Computed values

[DFT-HSE06] Ti4Al3 (P6/mmm, #191): DOS near E_F (about ±0.2 eV) = 0.388 states/eV per atom, VRH shear modulus G = 105.6 GPa, Young's modulus (Voigt–Reuss–Hill average) = 247.0 GPa, C11 = 280.8 GPa, C12 = 43.49 GPa, C13 = 61.91 GPa
[r2SCAN+D3(BJ)] ScBiO2I2 (P4mm) (remark: without LO-TO splitting): highest-frequency Γ mode without LO–TO splitting = 494 cm^-1
[r2SCAN+D3(BJ)] TaTiVCu (Ama2, #40): calculated bandgap = 0.00 eV
[DFT-HSE06] RuCuAl (I4mm, #107): formation energy per atom = -0.22 eV per atom